{"formula": "C", "sg": "Fd-3m, No. 227", "case": "Mg(C)-N(C) complex, charge 0, spin 1/2, about Cs symmetry, nucleus: C with 4 C at 1.52 to 1.55 Å, 2.29 Å from the atom with the most spin", "xc": "hybrid DFT (HSE06)", "principal ¹³C hyperfine value (smallest in size) [MHz]": 25.7, "principal ¹³C hyperfine value (middle in size) [MHz]": 26.1, "principal ¹³C hyperfine value (largest in size) [MHz]": 42.0, "core-polarization part of the isotropic ¹³C hyperfine coupling [MHz]": -5.16}
{"formula": "4H-SiC", "sg": "P63mc, No. 186", "case": "B(C)-Mg(Si) complex, 4H polytype, charge 0, spin 1/2, on the hexagonal site of Si and the quasi-cubic site of C, about C1 symmetry, nucleus: C with 4 Si at 1.88 to 1.89 Å, 2.9 Å from the atom with the most spin", "xc": "hybrid DFT (HSE06)", "remark": "this charge is never the stable one", "principal ¹³C hyperfine value (smallest in size) [MHz]": 5.26, "principal ¹³C hyperfine value (middle in size) [MHz]": 5.47, "principal ¹³C hyperfine value (largest in size) [MHz]": 24.9, "core-polarization part of the isotropic ¹³C hyperfine coupling [MHz]": -7.11}